Calculated properties

1. polar orthorhombic HfO2 (Pca21), H_{i}–C_{O} center, charge 0, spin 1/2, on the O site with 3 Hf at a mean 2.10 Å, about C1 symmetry, nucleus: Hf with 6 O at 2.07 to 2.22 Å, 1 C at 2.14 Å and 1 H at 2.55 Å, 2.14 Å from the atom with the most spin: HSE06 hybrid DFT (remark: this charge is never the stable one; the electron may be partly the host's own; the isotropic part lacks core polarization) principal ¹⁷⁷Hf hyperfine value (smallest in size) -23.9 MHz, principal ¹⁷⁷Hf hyperfine value (middle in size) -27.0 MHz, principal ¹⁷⁷Hf hyperfine value (largest in size) -27.7 MHz
2. ordered Hf0.5Zr0.5O2 (Pc), Mg_{Hf}–C_{O} center, polar orthorhombic phase, Hf and Zr in alternate (001) planes, charge -1, spin 1/2, on the O site with 2 Hf and 1 Zr at a mean 2.11 Å, about C1 symmetry, nucleus: Hf with 6 O at 2.10 to 2.38 Å and 1 C at 2.21 Å, 2.21 Å from the atom with the most spin: HSE06 hybrid DFT (remark: the isotropic part lacks core polarization) principal ¹⁷⁷Hf hyperfine value (smallest in size) 88.8 MHz, principal ¹⁷⁷Hf hyperfine value (middle in size) 91.6 MHz, principal ¹⁷⁷Hf hyperfine value (largest in size) 115 MHz